Computed values

At the r²SCAN level, an isolated As solute atom in Mo₂Zr₂C₃ [C2/m] shows a solution energy of As relative to its pure element of 1.98 eV, a dissolution energy of arsenic at saturation of 3.03 eV and a ΔV per As atom of 14.8 Å^3.
At the r²SCAN level, a dilute As solute in Co7NiSi16 [Fm-3m] shows a solution energy of As relative to its pure element of 0.54 eV, a dissolution energy of arsenic at saturation of 0.68 eV and a ΔV per As atom of 3.1 Å^3.
According to r²SCAN, an isolated As solute atom in Zr₅HfN₅ [C2/m] has a solution energy of As relative to its pure element of 0.62 eV, a dissolution energy of arsenic at saturation of 3.52 eV and a ΔV per As atom of 17.6 Å^3.
According to r²SCAN, an isolated As solute atom in Co₅Fe₆Mn [Cmmm] has a solution energy of As relative to its pure element of 0.06 eV, a dissolution energy of arsenic at saturation of 0.93 eV and a ΔV per As atom of 2.4 Å^3.
At the r²SCAN level, a dilute As solute in Co7Ni2 [P-31m] shows a solution energy of As relative to its pure element of 0.09 eV, a dissolution energy of arsenic at saturation of 0.71 eV and a ΔV per As atom of 2.6 Å^3.
At the r²SCAN level, an isolated As solute atom in Mo₃B₂ [P4/mbm] shows a solution energy of As relative to its pure element of 1.70 eV, a dissolution energy of arsenic at saturation of 2.41 eV and a ΔV per As atom of 10.4 Å^3.
At the r²SCAN level, an isolated As solute atom in Hf₄SiC₂ [Cmcm] shows a solution energy of As relative to its pure element of -2.07 eV, a dissolution energy of arsenic at saturation of -0.06 eV and a ΔV per As atom of 0.8 Å^3.
According to r²SCAN, an isolated As solute atom in IrCo₈ [I4/mmm] has a solution energy of As relative to its pure element of 0.30 eV, a dissolution energy of arsenic at saturation of 1.14 eV and a ΔV per As atom of -2.5 Å^3.
At the r²SCAN level, an isolated As solute atom in Zr₅BN₄ [I4/m] shows a solution energy of As relative to its pure element of 0.55 eV, a dissolution energy of arsenic at saturation of 3.22 eV and a ΔV per As atom of 15.9 Å^3.
At the r²SCAN level, a dilute As solute in D03 Fe3Co [Fm-3m] shows a solution energy of As relative to its pure element of -0.20 eV, a dissolution energy of arsenic at saturation of 0.02 eV and a ΔV per As atom of 3.2 Å^3.
At the r²SCAN level, an isolated As solute atom in FeB-type HfSi shows a solution energy of As relative to its pure element of -0.48 eV, a dissolution energy of arsenic at saturation of 1.03 eV and a ΔV per As atom of 2.2 Å^3.
According to r²SCAN, an isolated As solute atom in CuY₂Ge₃ [Fmmm] has a solution energy of As relative to its pure element of 0.03 eV, a dissolution energy of arsenic at saturation of 1.62 eV, a ΔV per As atom of 0.9 Å^3 and a heat of solution at saturation minus that from the element of 1.59 eV.
At the r²SCAN level, an isolated As solute atom in epsilon-FeSi-type NiSi shows a solution energy of As relative to its pure element of 1.25 eV, a dissolution energy of arsenic at saturation of 1.34 eV and a ΔV per As atom of 5.7 Å^3.
According to r²SCAN, an isolated As solute atom in NiCoSi₄ [P4/mmm] has a solution energy of As relative to its pure element of 0.75 eV, a dissolution energy of arsenic at saturation of 0.92 eV, a ΔV per As atom of 3.8 Å^3 and a heat of solution at saturation minus that from the element of 0.17 eV.
According to r²SCAN, an isolated As solute atom in Co₄Fe₃Ge₂ [P3̄m1] has a solution energy of As relative to its pure element of 0.41 eV, a dissolution energy of arsenic at saturation of 0.67 eV and a ΔV per As atom of 0.7 Å^3.
At the PBEsol level, a dilute As solute in NbGe [P213] shows a solution energy of As relative to its pure element of -0.98 eV, a dissolution energy of arsenic at saturation of -0.16 eV and a ΔV per As atom of -0.7 Å^3.